Calculated properties

MACE-MPA-0 (machine-learned potential) predicts that Pt₂Pd₃Zn₂ [C2/m] (remark: without LO-TO splitting) has a top optical phonon of 179 cm⁻¹.
DFT (r2SCAN) predicts that Ru₂AgCu₃ [Amm2] (remark: without LO-TO splitting) has a top optical phonon of 230 cm⁻¹.
PET-OMat-S (machine-learned potential) predicts that Cd₄HgSe₂Te₃ [R3m] (remark: without LO-TO splitting) has a top optical phonon of 173 cm⁻¹.
DFT-PBEsol gives Ag₂Cu₅ [R3̄m] (remark: without LO-TO splitting) a top optical phonon of 259 cm⁻¹.
DFT-PBEsol gives Rb2AgRhCl6 [P-3m1] (remark: without LO-TO splitting) a top optical phonon of 321 cm⁻¹.
MACE-MPA-0 (machine-learned potential) gives InPd₄Sb₃ [Imm2] (remark: without LO-TO splitting) a top optical phonon of 182 cm⁻¹.
PET-OMat-S (machine-learned potential) predicts that MgNiN [P4/mmm] (remark: without LO-TO splitting) has a top optical phonon of 838 cm⁻¹.
DFT-PBEsol predicts that K₅AuI₄ [I4/mmm] (remark: without LO-TO splitting) has a top optical phonon of 128 cm⁻¹.
PET-OMAD-S (machine-learned potential) predicts that In4GaAsSb4 [R3m] (remark: without LO-TO splitting) has a top optical phonon of 206 cm⁻¹.
DFT-PBEsol predicts that SrCuGaN [P4/nmm] (remark: without LO-TO splitting) has a top optical phonon of 707 cm⁻¹.
DFT-PBEsol gives Mg₃Pd₃Ga₂ [Cmcm] (remark: without LO-TO splitting) a top optical phonon of 321 cm⁻¹.
DFT-PBEsol predicts that B₂NP [P4̄m2] (remark: without LO-TO splitting) has a top optical phonon of 974 cm⁻¹.
MACE-MPA-0 (machine-learned potential) predicts that Co2WSi2 [I4/mmm] (remark: without LO-TO splitting) has a top optical phonon of 537 cm⁻¹.
DFT-PBEsol gives ZnNbF₆ [P312] (remark: without LO-TO splitting) a top optical phonon of 595 cm⁻¹.
EAM (force field) predicts that W3Mo4 [C2/m] (remark: without LO-TO splitting) has a top optical phonon of 268 cm⁻¹.
MACE-MPA-0 (machine-learned potential) predicts that SrCaSi [F-43m] (remark: without LO-TO splitting) has a top optical phonon of 203 cm⁻¹.
MACE-MPA-0 (machine-learned potential) gives MnFe₂Ni₃ [C2/m] (remark: without LO-TO splitting) a top optical phonon of 257 cm⁻¹.
PET-OMAD-S (machine-learned potential) predicts that Ti₂TaGe₆ [C222] (remark: without LO-TO splitting) has a top optical phonon of 284 cm⁻¹.
PET-OMat-S (machine-learned potential) predicts that CaCo₂Sn₂ [I4/mmm] (remark: without LO-TO splitting) has a top optical phonon of 242 cm⁻¹.
MACE-MPA-0 (machine-learned potential) gives MgZr₄Cu [P4/mmm] (remark: without LO-TO splitting) a top optical phonon of 223 cm⁻¹.
DFT-PBEsol predicts that ordered Hg₀.₅Zn₀.₅Se [Pna2₁] (remark: without LO-TO splitting) has a top optical phonon of 216 cm⁻¹.
PET-MAD-S 1.6 (machine-learned potential) gives NbCu2 [P6/mmm] (remark: without LO-TO splitting) a top optical phonon of 252 cm⁻¹.
PET-MAD-S 1.6 (machine-learned potential) predicts that Ra2TlTaO6 [Fm-3m] (remark: without LO-TO splitting) has a top optical phonon of 743 cm⁻¹.
DFT-PBEsol gives CoAuSn4 [P4/mmm] (remark: without LO-TO splitting) a top optical phonon of 174 cm⁻¹.
MACE-MPA-0 (machine-learned potential) gives Co₅Ga₆ [Immm] (remark: without LO-TO splitting) a top optical phonon of 251 cm⁻¹.
DFT-PBEsol gives Co3Sn4 [R-3m] (remark: without LO-TO splitting) a top optical phonon of 223 cm⁻¹.
MACE-MPA-0+D3(BJ) (machine-learned potential) predicts that AgCdInSe₃ [Cm] (remark: without LO-TO splitting) has a top optical phonon of 210 cm⁻¹.
DFT-PBEsol predicts that Y2CuGa [P4/mmm] (remark: without LO-TO splitting) has a top optical phonon of 160 cm⁻¹.
DFT-PBEsol gives BeAg2SnS4 [I-42m] (remark: without LO-TO splitting) a top optical phonon of 555 cm⁻¹.
DFT-PBEsol predicts that ZrTa₂WC₄ [I4̄m2] (remark: without LO-TO splitting) has a top optical phonon of 674 cm⁻¹.
PET-OMat-S (machine-learned potential) predicts that ScZrZn₃ [Cmcm] (remark: without LO-TO splitting) has a top optical phonon of 241 cm⁻¹.
DFT-PBEsol predicts that WVO₄ [Pbcn] (remark: not the ground state; doubtful; without LO-TO splitting) has a top optical phonon of 735 cm⁻¹.